DFT results

PBEsol gives HfZrTiSiO8 [#82] a transverse elastic wave velocity in the polycrystal of 2.577 km s⁻¹ and a Debye temperature (elastic) of 402.1 K.

PET-MAD-S 1.6 (machine-learned potential) gives SrLa4Ag5 [P4/mmm] an atomic volume of 27.8 Å³/atom.

BEEF-vdW gives a neutral In vacancy (V_In) (site 2 of 4) in In2GaP2As [#6] (24-atom cell, from the pure elements) (remark: doubtful: it includes the strain energy of another functional's geometry) a formation energy E_f of 3.41 eV.

rev-vdW-DF2 gives the (110) face of MnP-type tungsten phosphide (8.4 Å film) a work function of 4.85 eV.

r²SCAN gives Cl substituting for Te in BeTe [F-43m] (1 in 27) an a-axis length of 5.648 Å, an avg. dopant–NN distance (4 neighbors) of 2.551 Å and a per-atom volume change ΔV/V0 of -0.567 %.

PBEsol predicts that the (010) face of TaNb2 [#65] (6.9 Å film) has a density of states N(E) averaged over approximately EF ± 0.2 eV of 1.343 states/eV per atom.

LDA predicts that the (11-20) face of MgYAlGe2 [#156] (6.4 Å film) (remark: doubtful: it includes the strain energy of another functional's geometry) has an E_surf of 1.24 J m⁻².

r²SCAN+SOC predicts that a substitutional C impurity at the B site (C_B) in SrCaPt8B2 [#191] (16.7% C) has a density of states N(E) averaged over approximately EF ± 0.4 eV of 0.472 states/eV per atom.

r²SCAN gives BaSr2Ca4 [#156] a formation energy from the elements of 0.04 eV atom⁻¹.

HSE06 predicts that MnFeSnF6 [C2] has a largest atomic spin magnetic moment of 4.454 μ_B.

PBEsol gives MgIn2AlSn2 [#72] an atomic volume of 24.6 Å³/atom.

optPBE-vdW gives a neutral Y vacancy (V_Y) in Y2ZrO5 [#15] (32-atom cell, from the pure elements) (remark: doubtful: it includes the strain energy of another functional's geometry) a formation energy E_f of 13.21 eV.

optB88-vdW gives the (110) face of Hf2MnRh [#123] (8.9 Å film) a work function of 3.95 eV.

PBEsol gives Pt5SnSb [#123] a density of states N(E) averaged over approximately EF ± 0.4 eV of 0.387 states/eV per atom.

GAM predicts that NbW5Mo2 [#12] has a density of states N(E) averaged over approximately EF ± 0.4 eV of 0.417 states/eV per atom.

HSE06 predicts that a substitutional N impurity at the O site (N_O) (5-fold site) in lithium orthotantalate [#13] (1 in 16) has a calculated E_LUMO − E_HOMO of 1.935 eV and a largest atomic spin magnetic moment of 0.529 μ_B.